Computed values

Q: What does r²SCAN give for cubic Ir7Pt (#225)?
A: The unscreened plasma energy of free electrons is 9.27 eV, the plasmonic quality −ε1/ε2 at 633 nm is 0.72, the sunlight absorbed by an opaque piece is 19 %, the daylight through a 10 nm film is 10 % and the mean interband ε2 from 800 to 2500 nm is 57.

Task: estimate the r²SCAN result for rhombohedral In5Sn (#155).
Answer: unscreened plasma energy of free electrons 9.01 eV, least unscreened plasma energy over polarisations 8.22 eV, lowest plasmon 11.58 eV, plasmonic quality −ε1/ε2 at 633 nm 3.0, sunlight absorbed by an opaque piece 9 % and daylight through a 10 nm film 14 %

Q: What does r²SCAN give for tetragonal AgCa2Ge4Pt3 (#115)?
A: The unscreened plasma energy of free electrons is 4.76 eV, the least unscreened plasma energy over polarisations is 2.80 eV, the lowest plasmon is 14.05 eV, the plasmonic quality −ε1/ε2 at 633 nm is 0.84, the sunlight absorbed by an opaque piece is 35 % and the daylight through a 10 nm film is 39 %.

Q: What does r²SCAN give for tetragonal Mg4RuY5 (#123)?
A: The unscreened plasma energy of free electrons is 3.12 eV, the lowest plasmon is 11.70 eV, the plasmonic quality −ε1/ε2 at 633 nm is 0.14, the sunlight absorbed by an opaque piece is 44 %, the daylight through a 10 nm film is 32 % and the width of hyperbolic range is 0.00 eV.

Task: estimate the r²SCAN result for tetragonal HfPt12Sn3 (#123).
Answer: unscreened plasma energy of free electrons 1.99 eV, least unscreened plasma energy over polarisations 1.72 eV, lowest plasmon 22.70 eV, sunlight absorbed by an opaque piece 43 %, daylight through a 10 nm film 11 % and width of hyperbolic range 0.00 eV

Task: estimate the r²SCAN result for tetragonal PtRh4Zn5 (#123).
Answer: unscreened plasma energy of free electrons 6.22 eV, least unscreened plasma energy over polarisations 5.34 eV, lowest plasmon 19.30 eV, plasmonic quality −ε1/ε2 at 633 nm 0.11, sunlight absorbed by an opaque piece 36 % and daylight through a 10 nm film 28 %

Task: estimate the r²SCAN result for orthorhombic Ca3Mg3Sr (#65).
Answer: unscreened plasma energy of free electrons 3.92 eV, least unscreened plasma energy over polarisations 3.78 eV, lowest plasmon 9.10 eV, plasmonic quality −ε1/ε2 at 633 nm 1.4, sunlight absorbed by an opaque piece 29 % and daylight through a 10 nm film 53 %

Task: estimate the r²SCAN result for tetragonal Bi2P2Pd7Sn (#139).
Answer: unscreened plasma energy of free electrons 4.49 eV, least unscreened plasma energy over polarisations 2.05 eV, lowest plasmon 14.17 eV, plasmonic quality −ε1/ε2 at 633 nm 0.56, sunlight absorbed by an opaque piece 32 % and daylight through a 10 nm film 21 %

Q: What does r²SCAN give for cubic Rh3Ti5 (#229)?
A: The unscreened plasma energy of free electrons is 3.62 eV, the lowest plasmon is 10.32 eV, the plasmonic quality −ε1/ε2 at 633 nm is 0.56, the sunlight absorbed by an opaque piece is 35 %, the daylight through a 10 nm film is 24 % and the mean interband ε2 from 800 to 2500 nm is 59.

Task: estimate the r²SCAN result for PdInSn3 (C2/m).
Answer: unscreened plasma energy of free electrons 4.15 eV, least unscreened plasma energy over polarisations 3.52 eV, lowest plasmon 12.77 eV, plasmonic quality −ε1/ε2 at 633 nm 0.64, sunlight absorbed by an opaque piece 26 % and daylight through a 10 nm film 13 %

Task: estimate the r²SCAN result for monoclinic Ag2Ga3Mg4 (#12).
Answer: unscreened plasma energy of free electrons 6.32 eV, least unscreened plasma energy over polarisations 5.71 eV, lowest plasmon 12.49 eV, plasmonic quality −ε1/ε2 at 633 nm 0.77, sunlight absorbed by an opaque piece 20 % and daylight through a 10 nm film 13 %

Q: What does r²SCAN give for orthorhombic AlIn2Ir2NiTi3 (#38)?
A: The unscreened plasma energy of free electrons is 1.35 eV, the least unscreened plasma energy over polarisations is 0.79 eV, the lowest plasmon is 13.90 eV, the sunlight absorbed by an opaque piece is 42 %, the daylight through a 10 nm film is 19 % and the width of hyperbolic range is 0.00 eV.

Task: estimate the r²SCAN result for rhombohedral As2Ni4Y (#166).
Answer: unscreened plasma energy of free electrons 4.01 eV, least unscreened plasma energy over polarisations 2.11 eV, lowest plasmon 17.94 eV, plasmonic quality −ε1/ε2 at 633 nm 0.16, sunlight absorbed by an opaque piece 43 % and daylight through a 10 nm film 38 %

Q: What does r²SCAN give for rhombohedral Au7Cs4Sn2 (#166)?
A: The unscreened plasma energy of free electrons is 2.34 eV, the least unscreened plasma energy over polarisations is 1.96 eV, the sunlight absorbed by an opaque piece is 61 %, the daylight through a 10 nm film is 41 %, the width of hyperbolic range is 0.00 eV and the mean interband ε2 from 800 to 2500 nm is 10.

Task: estimate the r²SCAN result for orthorhombic Al3Au2Mg (#26).
Answer: unscreened plasma energy of free electrons 5.77 eV, least unscreened plasma energy over polarisations 3.25 eV, lowest plasmon 16.48 eV, plasmonic quality −ε1/ε2 at 633 nm 0.39, sunlight absorbed by an opaque piece 29 % and daylight through a 10 nm film 20 %

Q: What does r²SCAN+rVV10 give for cubic SbTe3Y4 (#221)?
A: The unscreened plasma energy of free electrons is 5.01 eV, the lowest plasmon is 15.99 eV, the sunlight absorbed by an opaque piece is 51 %, the daylight through a 10 nm film is 66 % and the mean interband ε2 from 800 to 2500 nm is 2.4.

Task: estimate the r²SCAN result for Pt2AgAu (P4mm).
Answer: unscreened plasma energy of free electrons 6.03 eV, least unscreened plasma energy over polarisations 4.55 eV, lowest plasmon 23.87 eV, plasmonic quality −ε1/ε2 at 633 nm 0.59, sunlight absorbed by an opaque piece 30 % and daylight through a 10 nm film 24 %

Q: What does r²SCAN give for rhombohedral La3PdRh8 (#166)?
A: The unscreened plasma energy of free electrons is 3.71 eV, the least unscreened plasma energy over polarisations is 2.72 eV, the lowest plasmon is 10.15 eV, the plasmonic quality −ε1/ε2 at 633 nm is 0.36, the sunlight absorbed by an opaque piece is 36 % and the daylight through a 10 nm film is 18 %.

Task: estimate the r²SCAN result for cubic ordered Hf0.5Zr0.5Mo2 (#216).
Answer: unscreened plasma energy of free electrons 5.10 eV, lowest plasmon 19.90 eV, sunlight absorbed by an opaque piece 36 %, daylight through a 10 nm film 10 % and mean interband ε2 from 800 to 2500 nm 37

Task: estimate the r²SCAN result for Y3IrAg2 (Cmmm).
Answer: unscreened plasma energy of free electrons 4.27 eV, least unscreened plasma energy over polarisations 3.99 eV, lowest plasmon 11.75 eV, plasmonic quality −ε1/ε2 at 633 nm 0.33, sunlight absorbed by an opaque piece 41 % and daylight through a 10 nm film 45 %

Task: estimate the r²SCAN result for tetragonal HgPd3 (#139).
Answer: unscreened plasma energy of free electrons 4.69 eV, least unscreened plasma energy over polarisations 4.15 eV, plasmonic quality −ε1/ε2 at 633 nm 0.49, sunlight absorbed by an opaque piece 36 %, daylight through a 10 nm film 28 % and width of hyperbolic range 0.00 eV

Q: What does r²SCAN give for tetragonal AgBa2In4Zn3 (#115)?
A: The unscreened plasma energy of free electrons is 4.69 eV, the least unscreened plasma energy over polarisations is 4.04 eV, the lowest plasmon is 10.16 eV, the plasmonic quality −ε1/ε2 at 633 nm is 0.33, the sunlight absorbed by an opaque piece is 37 % and the daylight through a 10 nm film is 28 %.

Q: What does r²SCAN give for Hf3GeB (Cmcm)?
A: The unscreened plasma energy of free electrons is 3.36 eV, the least unscreened plasma energy over polarisations is 2.64 eV, the lowest plasmon is 18.35 eV, the sunlight absorbed by an opaque piece is 49 %, the daylight through a 10 nm film is 29 % and the width of hyperbolic range is 0.00 eV.

Q: What does r²SCAN give for tetragonal B8Si2Y5 (#127)?
A: The unscreened plasma energy of free electrons is 2.65 eV, the least unscreened plasma energy over polarisations is 2.34 eV, the lowest plasmon is 17.17 eV, the sunlight absorbed by an opaque piece is 53 %, the daylight through a 10 nm film is 33 % and the width of hyperbolic range is 0.00 eV.

Task: estimate the r²SCAN result for Cr3P (Pm-3n).
Answer: unscreened plasma energy of free electrons 5.49 eV, lowest plasmon 22.94 eV, sunlight absorbed by an opaque piece 36 %, daylight through a 10 nm film 10 % and mean interband ε2 from 800 to 2500 nm 39

Q: What does r²SCAN give for tetragonal Al8Au4BaSi (#139)?
A: The unscreened plasma energy of free electrons is 4.04 eV, the least unscreened plasma energy over polarisations is 2.35 eV, the lowest plasmon is 14.34 eV, the plasmonic quality −ε1/ε2 at 633 nm is 0.01, the sunlight absorbed by an opaque piece is 40 % and the daylight through a 10 nm film is 40 %.

Task: estimate the r²SCAN+rVV10 result for Ba4AlAs4 (P42/nmc).
Answer: unscreened plasma energy of free electrons 1.64 eV, lowest plasmon 10.32 eV, sunlight absorbed by an opaque piece 74 %, daylight through a 10 nm film 61 %, width of hyperbolic range 0.00 eV and mean interband ε2 from 800 to 2500 nm 3.5

Q: What does r²SCAN give for Y3Mg9Ag2 (Immm)?
A: The unscreened plasma energy of free electrons is 3.45 eV, the least unscreened plasma energy over polarisations is 3.22 eV, the lowest plasmon is 11.41 eV, the plasmonic quality −ε1/ε2 at 633 nm is 0.66, the sunlight absorbed by an opaque piece is 32 % and the daylight through a 10 nm film is 34 %.

Q: What does r²SCAN give for tetragonal Al4Ir5Ti (#123)?
A: The unscreened plasma energy of free electrons is 4.74 eV, the least unscreened plasma energy over polarisations is 4.62 eV, the sunlight absorbed by an opaque piece is 47 %, the daylight through a 10 nm film is 30 %, the width of hyperbolic range is 0.00 eV and the mean interband ε2 from 800 to 2500 nm is 23.

Q: What does r²SCAN give for monoclinic CuPdZn6 (#12)?
A: The unscreened plasma energy of free electrons is 7.54 eV, the least unscreened plasma energy over polarisations is 6.73 eV, the lowest plasmon is 12.88 eV, the plasmonic quality −ε1/ε2 at 633 nm is 0.74, the sunlight absorbed by an opaque piece is 27 % and the daylight through a 10 nm film is 23 %.

Task: estimate the r²SCAN result for cubic GePdSc2 (#225).
Answer: unscreened plasma energy of free electrons 4.10 eV, lowest plasmon 13.73 eV, sunlight absorbed by an opaque piece 51 %, daylight through a 10 nm film 40 % and mean interband ε2 from 800 to 2500 nm 24

Task: estimate the r²SCAN result for TaNb2Mo (F-43m).
Answer: unscreened plasma energy of free electrons 8.42 eV, lowest plasmon 11.01 eV, plasmonic quality −ε1/ε2 at 633 nm 0.14, sunlight absorbed by an opaque piece 32 %, daylight through a 10 nm film 21 % and mean interband ε2 from 800 to 2500 nm 19